DFT results

HSE06 on r²SCAN geometries gives a Ga atom (bonded to 4 O; 2.92 Å from the defect) at interstitial H (charge -1; as a hydroxyl; nearest metals Ga at 2.2 Å, Ga at 2.2 Å, Zn at 2.4 Å, Ga at 2.9 Å and Ga at 3.1 Å) in amorphous Ga-Zn oxide (Ga:Zn = 2:1) (remark: such values missed their lab check; a learned potential made the glass; metals trap two of the electrons) a ⁷¹Ga NMR quadrupolar coupling parameter C_Q of -16.6 MHz.